Simulation summary

Ge₂Si₉C (P3m1, trigonal) / PET-MAD-S 1.6 (machine-learned potential) / frequency of the lowest Γ-point optical mode (negative values denote imaginary frequencies) 61.00 cm-1
NbYBa₂O₆ (Fm-3m, cubic), +0.75% uniaxial strain along [111] / DFT-PBE / frequency of the lowest Γ-point optical mode (negative values denote imaginary frequencies) -87.00 cm-1 / relative permittivity ε_r (electronic contribution, averaged over directions) 4.800 / static refractive index n(0) averaged over directions 2.191 / optical birefringence (extraordinary minus ordinary) 0.002
Al₂Ga₃InSb₆ (P3m1, trigonal) / MACE-MPA-0 (machine-learned potential) / frequency of the lowest Γ-point optical mode (negative values denote imaginary frequencies) 26.76 cm-1
As₃SbSe₃Te₃ (Pm, monoclinic) / r2SCAN+rVV10 / frequency of the lowest Γ-point optical mode (negative values denote imaginary frequencies) -38.65 cm-1
Nb₃Ta₃CN₅ (Cm, monoclinic) / MACE-MPA-0 (machine-learned potential) / frequency of the lowest Γ-point optical mode (negative values denote imaginary frequencies) 106.6 cm-1
AlGa₂P₃ (I-4m2, tetragonal), -1.6% biaxial strain in the (001) plane / PET-MAD-S 1.6 (machine-learned potential) / frequency of the lowest Γ-point optical mode (negative values denote imaginary frequencies) 98.32 cm-1
SiGe (P6₃/mmc, hexagonal), -2.4% uniaxial strain along [11-20] / PET-OMat-S (machine-learned potential) / frequency of the lowest Γ-point optical mode (negative values denote imaginary frequencies) 63.44 cm-1
cubic SnSrO₃ (Pm-3m, cubic), -1% uniaxial strain along [001] / DFT-PBE / frequency of the lowest Γ-point optical mode (negative values denote imaginary frequencies) 54.39 cm-1 / relative permittivity ε_r (electronic contribution, averaged over directions) 4.384 / static refractive index n(0) averaged over directions 2.094
PbLiKN₂ (P-4m2, tetragonal) / DFT-PBE / frequency of the lowest Γ-point optical mode (negative values denote imaginary frequencies) 69.40 cm-1
NbTaLi₂O₆ (R-3, rhombohedral) / SevenNet-l3i5 (machine-learned potential) / frequency of the lowest Γ-point optical mode (negative values denote imaginary frequencies) -99.79 cm-1
HfSiCSn (P3m1) / PET-OMat-S (machine-learned potential) (remark: doubtful: the cell's symmetry or starting geometry may have kept it from a lower structure) / frequency of the lowest Γ-point optical mode (negative values denote imaginary frequencies) 61.74 cm-1
cubic diamond (C), +1% biaxial strain in the (111) plane, other dimensions held / AIREBO (force field) / frequency of the lowest Γ-point optical mode (negative values denote imaginary frequencies) 1583 cm-1
purple plague (Al₂Au), +1.6% uniaxial strain along [001], other dimensions held / DFT-PBEsol / frequency of the lowest Γ-point optical mode (negative values denote imaginary frequencies) 221.4 cm-1
half-Heusler BiNiSc / MACE-MPA-0 (machine-learned potential) / frequency of the lowest Γ-point optical mode (negative values denote imaginary frequencies) 166.5 cm-1
NaTlIn2C2 (P-6m2) / DFT-PBEsol / frequency of the lowest Γ-point optical mode (negative values denote imaginary frequencies) 30.02 cm-1
ThSn3 (Pm-3m), on the lattice of ThRh3 / DFT (r2SCAN) / frequency of the lowest Γ-point optical mode (negative values denote imaginary frequencies) 159.4 cm-1